Crystal  Symmetry  Case  Method  Remark  Result
orthorhombic Ti$_{3}$Co$_{2}$NiSi$_{3}$  Amm2, orthorhombic  -  DFT (PBEsol)  -  DOS near E$_{F}$ (about ±0.4 eV) 0.729 states/eV per atom
orthorhombic MoAl$_{2}$  Cmmm, orthorhombic  Cd$_{\mathrm{Al}}$ (site 2 of 3), 1 in every 36 substituted  DFT (r2SCAN)  -  a 4.014 angstrom; b 12.22 angstrom; unit-cell edge length c 3.698 angstrom; avg. dopant–NN distance (12 neighbors) 2.813 angstrom; per-atom volume change ΔV/V$_{0}$ 0.642 %
orthorhombic VCrB$_{4}$  Immm, orthorhombic  -  DFT (PBEsol)  -  DOS near E$_{F}$ (about ±0.4 eV) 0.487 states/eV per atom; unscreened plasma energy averaged over polarisation directions 4.548 eV; direction-averaged ρλ 10.12 10⁻¹⁶ Ω m²; ΔE$_{mix}$ vs. P6/mmm VB$_{2}$ and P6/mmm CrB$_{2}$ -6.013 meV atom⁻¹
monoclinic Zr$_{2}$Mo$_{2}$S$_{7}$Br  Cm, monoclinic  far configuration  DFT (r2SCAN)  doubtful  DOS near E$_{F}$ (about ±0.4 eV) 0.351 states/eV per atom
beta-Y2Si2O7  C2/m  Al substituting for Si, 25% Al  AM05  -  total spin moment per cell 0.998 Bohr magnetons; maximum local spin moment 0.269 Bohr magnetons
trigonal Al$_{2}$InGa$_{3}$Sb$_{6}$  P31m, trigonal  Cd$_{\mathrm{Ga}}$, 1 in every 9 substituted  DFT (PBE)  doubtful: it includes the strain energy of another functional's geometry  substitutional energy 0.53 eV
trigonal ordered GaTe$_{0.25}$Se$_{0.5}$S$_{0.25}$  P3m1, trigonal  Hg$_{\mathrm{Ga}}$ (site 2 of 4), 1 in every 16 substituted  PBE+D3(BJ)  -  substitutional energy 1.07 eV
monoclinic Ga$_{4}$Al$_{2}$P$_{3}$As$_{3}$  Cm, monoclinic  -  DFT (PBE)  -  average volume per atom 22.2 Å³ per atom
trigonal AlBN$_{2}$  P3m1, trigonal  neutral B$_{\mathrm{Al}}$, 36-atom simulation cell  DFT (PBEsol)  -  average nearest-neighbor outward relaxation at the defect site -0.194 angstrom; maximum host-atom displacement 0.198 angstrom
GaAl2As3  Imm2  -  DFT (PBE)  -  a 4.068 angstrom; b 12.19 angstrom; unit-cell edge length c 5.740 angstrom; density 4.066 g cm⁻³; mean nearest-neighbor separation 2.485 angstrom; smallest interatomic separation 2.482 angstrom
rhombohedral FePt  R$\bar{3}$m, rhombohedral  (11$\bar{2}$0) surface, 8.1 Å slab  WC  -  work function φ 4.63 eV
monoclinic Hf$_{4}$AgIn  C2/m, monoclinic  -  DFT (PBE)  -  average volume per atom 21.7 Å³ per atom